## pristine C54 TiSi2(001), surface Ti atom (bonded to H and 8 Si, and to C and Al of the adsorbate; 0.1 Å above the adsorbate-free surface's top heavy atom) beside intact adsorbed AlMe3, θ = 0.64 nm⁻²
r²SCAN+rVV10 results
remark: the thin slab distorts; the surface is metastable, as it has a lower form; a bond of the surface opens
length of the Ti–H bond: 2.12 Å
shortest Ti–Si bond length: 2.52 Å
length of the longest titanium–silicon bond: 3.00 Å
bond length between surface Ti and adsorbate C: 2.55 Å
bond length between surface Ti and adsorbate Al: 3.00 Å

## TiN(111) covered by 2/3 ML O + 1/3 ML OH, both on the N sites that continue the bulk lattice, surface Ti atom (bonded to H and 3 O, and to 2 Cl and Mo of the adsorbate; 0.8 Å above the adsorbate-free surface's top heavy atom) beside intact adsorbed MoCl5, θ = 1.08 nm⁻²
r²SCAN+rVV10 results
remark: an idealized termination; may be in another magnetic state; a bond of the surface opens
length of the Ti–H bond: 1.86 Å
shortest Ti–O bond length: 1.88 Å
length of the longest titanium–oxygen bond: 1.91 Å
length of the shortest titanium–chlorine bond to the adsorbate: 2.39 Å
maximum bond length r_max(Ti–Cl_ads): 2.47 Å
bond length between surface Ti and adsorbate Mo: 3.08 Å